formula, space group, method, remark, result
cubic ScPt3(100)/cubic strontium oxide (100) stack, -, r²SCAN+rVV10 with HSE06 band edges, this method failed a lab check: a barrier's change between two metals on one substrate, Ec − EF at the interface 2.73 eV; EF − Ev at the interface 2.04 eV
orthorhombic V3B4(001) on a hexagonal aluminum nitride (10-10) substrate, -, r²SCAN+rVV10, -, smallest cross-interface atomic separation 2.02 Å; interface dipole 0.0475 eV
cubic strontium sulfide (100) on a trigonal Hf2N2S(0001) substrate, -, r²SCAN+rVV10, -, work of separation per unit area 0.738 J m-2; smallest cross-interface atomic separation 2.68 Å; interface dipole -1.92 eV
Fm-3m MgS(100) on Pbca ZnAs(100), -, r²SCAN+rVV10, -, work of separation per unit area 0.462 J m-2; smallest cross-interface atomic separation 2.45 Å; interface dipole -0.800 eV
Co3CuSi8, P4/mmm, DFT-r2SCAN, -, mean atomic volume 12.8 Å³/atom
Cu3Au(111)–1L molybdenum ditelluride interface, -, r²SCAN+rVV10, -, unrelaxed interfacial cleavage energy 0.906 J m-2; sheet-to-surface distance 2.65 Å; work function Φ of the contact 4.94 eV; shift of the vacuum level caused by the 2D overlayer -0.724 eV
"hexagonal hafnium(0001)/cubic carbon(110) stack, fit 4", -, r²SCAN+rVV10 with HSE06 band edges, this method failed a lab check: a barrier's change between two metals on one substrate, Ec − EF at the interface 4.45 eV; EF − Ev at the interface 0.855 eV
tetragonal tantalum dioxide (100)/cubic gallium arsenide (110) stack, -, r²SCAN+rVV10 with HSE06 band edges, this method failed a lab check: a barrier's change between two metals on one substrate, Ec − EF at the interface 1.03 eV; EF − Ev at the interface 0.274 eV
WSSe/tungsten sulfoselenide van der Waals heterostructure, -, HSE06 with r²SCAN's spin-orbit shift, -, calculated Eg(WSeS) 1.90 eV; calculated Eg(WSSe) 1.90 eV
cubic indium phosphide (110) on a hexagonal Ba4Ta2O9(10-10) substrate, -, r²SCAN+rVV10, -, work of separation per unit area 0.713 J m-2; smallest cross-interface atomic separation 2.14 Å; interface dipole 2.04 eV
Fm-3m ZrN(100) on Fm-3m BaS(100), -, r²SCAN+rVV10 with HSE06 band edges, this method failed a lab check: a barrier's change between two metals on one substrate, Ec − EF at the interface 0.0151 eV; EF − Ev at the interface 3.05 eV
GaAs0.3125Sb0.6875/In0.25Al0.75As on In0.375Ga0.625As(001), -, HSE06 with spin–orbit coupling, -, barrier height for electrons going from GaAs0.3125Sb0.6875 to In0.25Al0.75As 0.110 eV; barrier height for holes going from GaAs0.3125Sb0.6875 to In0.25Al0.75As 1.06 eV; calculated Eg(GaAs0.3125Sb0.6875) 0.695 eV; calculated Eg(In0.25Al0.75As) 1.86 eV